{"compound": "AgCl5Na4", "space_group": "R-3m", "method": "r2SCAN+D3(BJ)-ATM", "formation energy [eV per atom]": -1.85}
{"compound": "BIn3N2P2", "space_group": "P-4m2", "method": "r2SCAN meta-GGA", "formation energy [eV per atom]": -0.05}
{"compound": "CuPt4", "space_group": "I4/m", "method": "r2SCAN+D3(BJ)", "formation energy [eV per atom]": -0.08}
{"compound": "InGa4P5", "space_group": "I-4m2", "method": "r2SCAN meta-GGA", "formation energy [eV per atom]": -0.48}
{"compound": "MnTe2", "space_group": "P-3m1", "method": "r2SCAN+rVV10", "formation energy [eV per atom]": -0.42, "measured": "MnTe2 (Pa-3): formation enthalpy -30 kcal/mol (298 K)"}
{"compound": "Sn2Sc2Te5", "space_group": "P-3m1", "method": "r2SCAN+rVV10", "formation energy [eV per atom]": -0.87}
{"compound": "CuGaSe2", "space_group": "P6_3/mmc", "method": "r2SCAN meta-GGA", "formation energy [eV per atom]": -0.30, "measured": "CuGaSe2 (I-42d): formation enthalpy -316.6 kJ/mol"}
{"compound": "Ti5V", "space_group": "P-62m", "method": "r2SCAN meta-GGA", "formation energy [eV per atom]": 0.08}
{"compound": "AgMg6Pt", "space_group": "I4/mmm", "method": "r2SCAN meta-GGA", "formation energy [eV per atom]": -0.31}
{"compound": "BCoNY", "space_group": "P4/nmm", "method": "MACE-MPA-0 (machine-learned potential)", "formation energy [eV per atom]": -1.15}
{"compound": "Se4Te4VW3", "space_group": "Pmm2", "method": "rVV10", "formation energy [eV per atom]": -0.25}
{"compound": "PdPtNi2Te8", "space_group": "C2/m", "method": "PET-OMat-S (machine-learned potential)", "remark": "doubtful: it includes the strain energy of another functional's geometry", "formation energy [eV per atom]": -0.30}
{"compound": "As3Be3H3Mg2Zn", "space_group": "R3", "method": "HSE06 hybrid DFT", "formation energy [eV per atom]": -0.16}
{"compound": "As3Mg2PPb2", "space_group": "C2", "method": "r2SCAN meta-GGA", "formation energy [eV per atom]": -0.26}
{"compound": "Fe3Se", "space_group": "Cmcm", "method": "r2SCAN meta-GGA", "formation energy [eV per atom]": 0.10}
{"compound": "Pb2Sb2O7", "space_group": "C2/m", "method": "r2SCAN meta-GGA", "formation energy [eV per atom]": -1.30}
{"compound": "GeHf", "space_group": "Fm-3m", "method": "MS2", "formation energy [eV per atom]": -0.62}
{"compound": "BaSr2MgO", "space_group": "P4/mmm", "method": "RPA@r2SCAN", "remark": "doubtful: it includes the strain energy of another functional's geometry", "formation energy [eV per atom]": -1.15}
{"compound": "CuIrRhSi", "space_group": "F-43m", "method": "PET-MAD-S 1.6 (machine-learned potential)", "formation energy [eV per atom]": -0.49}
{"compound": "Br4H2IIn", "space_group": "P1", "method": "HSE06+D3(BJ)", "formation energy [eV per atom]": -0.69}
{"compound": "CK", "space_group": "Immm", "method": "DFT-LDA", "remark": "doubtful: it includes the strain energy of another functional's geometry", "formation energy [eV per atom]": 0.34}
{"compound": "CuLaMgP2", "space_group": "P3m1", "method": "r2SCAN meta-GGA", "formation energy [eV per atom]": -1.06}
{"compound": "Cu2IrZn", "space_group": "P4/mmm", "method": "HSE06 hybrid DFT", "formation energy [eV per atom]": -0.10}
{"compound": "AuBa4C2LiO10", "space_group": "I-42m", "method": "r2SCAN meta-GGA", "formation energy [eV per atom]": -2.29}